First-principles data

We ran TASK on r2SCAN geometries on Pmc2₁ MgZnO2 with an Ge-for-Mg substitution level of 3.12% (6.6×10²⁰ cm⁻³) (ordered alloy, periodically repeated neutral dopants, lattice constants fixed at the undoped r2SCAN values, no SOC) (remark: not checked against measurements) and found that its ΔE of the lowest split CBM level (doped minus undoped) is -2.237 eV, its unfolded spectral weight of the lowest component of the split conduction band minimum is 8 %, its dopant-induced shift of the second-lowest CBM sublevel is 0.149 eV and its spectral weight of the second-lowest CBM-derived level is 89 %.

When AlSb:Se (F-43m, N_Se = 5.4×10²⁰ cm⁻³, 3.12% of Sb sites) (periodic doping, neutral charge state, lattice vectors held at pristine r2SCAN+rVV10 values, SOC off) is calculated with HSE06 on r2SCAN geometries (remark: not checked against measurements; its carriers are neither clearly free nor bound; the conduction band edge is ill-defined), the ΔE of the lowest split CBM level (doped minus undoped) is -0.151 eV, the unfolded spectral weight of the lowest component of the split conduction band minimum is 42 %, the dopant-induced shift of the second-lowest CBM sublevel is 0.059 eV and the spectral weight of the second-lowest CBM-derived level is 56 %.

We ran HSE06 on r2SCAN geometries on AlP:C (F-43m, [C] = 1.5×10²¹ cm⁻³, 6.25% of the P sublattice) (non-SOC calculation, ordered array of neutral impurities, host at its undoped r2SCAN lattice constants) (remark: not checked against measurements) and found that its ΔE of the lowest split CBM level (doped minus undoped) is 0.055 eV, its unfolded spectral weight of the lowest component of the split conduction band minimum is 66 %, its dopant-induced shift of the second-lowest CBM sublevel is 0.244 eV and its spectral weight of the second-lowest CBM-derived level is 32 %.

When MgZnO2:Ta (space group Pmc2₁) with Ta substituting 6.25% of Zn, [Ta_Zn] = 1.3×10²¹ cm⁻³ (chemically ordered alloy, neutral supercell dopants, host r2SCAN lattice constants, m site symmetry, SOC neglected) is calculated with TASK on r2SCAN geometries (remark: not checked against measurements; another form is close in energy, and other methods may prefer it; dopant states pin the Fermi level, so the carrier count is an estimate), the ΔE of the lowest split CBM level (doped minus undoped) is -1.264 eV, the unfolded spectral weight of the lowest component of the split conduction band minimum is 33 %, the dopant-induced shift of the second-lowest CBM sublevel is 0.467 eV and the spectral weight of the second-lowest CBM-derived level is 58 %.